[MACE-MPA-0 (machine-learned potential)] Heusler TiCo2Al (Fm-3m): volume per atom = 12.4 Å³/atom
[HSE06+D3] C4H16Cl6N2Pt (Immm): volume per atom = 13.5 Å³/atom